First-principles data

Ta4N3 [I4/mmm, tetragonal], Cr hopping between interstitial positions, defect rock salt, vacancies ordered | RPBE on r2SCAN geometries (remark: not checked against measurements; a lower path may be missing) | barrier to long-range 3D migration: 2.24 eV | formation energy of the highest transition state for Cr migration, referenced to bulk Cr: 8.00 eV
NiSi [Pnma], Hf migration by the vacancy mechanism, on Ni's site, paired with a vacancy of Ni, axes b < a < c | RPBE on r2SCAN geometries (remark: not checked against measurements; an upper bound; activation energies built on it missed their lab check) | diffusion barrier along [010]: 1.90 eV | upper bound on the migration barrier within the (001) plane: 2.59 eV | upper-bound activation energy for migration in three dimensions: 2.59 eV | highest saddle-point energy for solute jumps, relative to the most stable solute–vacancy pair: 0.69 eV
diffusion of the pair of substitutional B and a vacancy on Si sites in bulk C54 TiSi2 | RPBE (remark: the same calculation in r2SCAN missed its lab check) | migration activation energy: 0.87 eV
TaN [P-6m2], V migration by the interstitial mechanism | PBEsol on r2SCAN geometries (remark: not checked against measurements) | activation energy for migration within the (001) plane: 2.81 eV | barrier to long-range 3D migration: 3.23 eV | formation energy of the highest transition state for V migration, referenced to bulk V: 12.24 eV